First-principles data

PBEsol + Landauer transport gives interstitial C at the Σ3 (112)[1-10] symmetric tilt grain boundary in fluorite CoSi2 (0.96 solute atoms per nm²) (remark: the same calculation in r2SCAN missed its lab check on pure metals' clean boundaries; may not be converged) a segregation-induced change in GB specific resistance of 0.090 fΩ m², a Sharvin-corrected specific resistance of 1.69 fΩ m², a ⟨R⟩, average electron reflection probability of 58.0 % and an areal Landauer conductance of 0.3430 ×10¹⁵ S/m².

DFT (r2SCAN) gives interstitial H next to interstitial O in InGaZnO4 (P2/m) (Ga and Zn ordered in rows, charge +1, on the O site with 1 Ga at 1.94 Å and 3 In at 2.21 to 2.23 Å, atom: O with 1 H at 0.99 Å, 2 Ga at 2.00 to 2.02 Å, 1 Zn at 2.16 Å and 1 O at 2.57 Å, 1.0 Å from the defect) a net Bader charge on O in the ground state of -1.33 e and an O Bader charge variation ΔQ with respect to the perfect lattice of -0.03 e.